When triclinic Hg2MgSTeSe in #1 is calculated with PBEsol, the compression modulus is 48 GPa.

When tetragonal ReMn3Sr4Si4 in #121 is calculated with PET-OMat-S (machine-learned potential), the compression modulus is 47 GPa.

When TiPdIn in P63/mmc is calculated with PBEsol, the compression modulus is 139 GPa.

We ran PBEsol on monoclinic Pt3Ni3CoFe in #12 and found that its compression modulus is 242 GPa.

When Ge3Cl8 in P21/c is calculated with rVV10, the compression modulus is 20 GPa.

When orthorhombic InZr5 in #65 is calculated with MACE-MPA-0 (machine-learned potential), the compression modulus is 92 GPa.

When trigonal AgCo2Ru in #156 is calculated with PBEsol, the compression modulus is 208 GPa.

When cubic CrW3 in #225 is calculated with PBEsol, the compression modulus is 308 GPa.